DFT results

According to r²SCAN, wurtzite BeO has a largest linear electro-optic coefficient of 1.35 pm/V, a maximum electro-optic figure of merit n³r of 6.98 pm/V and a highest n³r normalized by the relative permittivity in the field direction of 0.93 pm/V.

At the r2SCAN and r2SCAN+rVV10 level, AgGaSnSe4 in I-4 shows a largest linear electro-optic coefficient of 6.15 pm/V, a maximum electro-optic figure of merit n³r of 129 pm/V and a highest n³r normalized by the relative permittivity in the field direction of 12.8 pm/V.

At the r²SCAN level, Tb(HCO2)3 in R3m shows a largest linear electro-optic coefficient of 3.07 pm/V, a maximum electro-optic figure of merit n³r of 15.8 pm/V and a highest n³r normalized by the relative permittivity in the field direction of 2.11 pm/V.

According to r2SCAN and r2SCAN+rVV10, KNdGeS4 in P2_1 has a largest linear electro-optic coefficient of 3.11 pm/V, a maximum electro-optic figure of merit n³r of 32.8 pm/V and a highest n³r normalized by the relative permittivity in the field direction of 2.95 pm/V.